Calculated properties

formula, symmetry, functional, total magnetic moment per atom [μB per atom]
orthorhombic Cd3 Mn1 Te4, #25, DFT (r2SCAN), 0.00
monoclinic Fe1 Li1 Si1, #11, DFT (r2SCAN), 0.00